DFT results

Crystal; Symmetry; System; Theory; Result
Hf1 Sb1 Sc1; P4/nmm, No. 129; W-for-Sc substitution, 1/8 substitution; vdW-DF2; density of states N(E) averaged over approximately EF ± 0.4 eV 0.872 states/eV per atom
P2 Si2 Ta1 V1; P4mm, No. 99; -; r2SCAN; "cell parameter a 3.366 Å; c-axis length 7.497 Å; ρ 6.842 g/cc; average nearest-neighbor distance 2.486 Å; average distance from P to its 9 nearest neighbors 2.701 Å"